r2SCAN on HSE06 geometries predicts that Hf on Al's site next to O on N's site in wurtzite AlN (P63mc) (charge -1, spin 1/2, about Cs symmetry, nucleus: Al with 3 N at 1.94 to 1.96 Å, 2.7 Å from the atom with the most spin) has an aluminum-27 nuclear quadrupole coupling eQV_zz/h of -10.4 MHz and a Voronoi spin population of the atom of 0.100 electrons.

r2SCAN on HSE06 geometries gives N incorporated on the O sublattice neighboring Zn incorporated on the Al sublattice in corundum (aluminium oxide) (charge -1, spin 1/2, about C1 symmetry, nucleus: Al with 1 N at 1.86 Å and 5 O at 1.86 to 2.01 Å, 1.86 Å from the atom with the most spin) an aluminum-27 nuclear quadrupole coupling eQV_zz/h of -9.05 MHz and a Voronoi spin population of the atom of -0.002 electrons.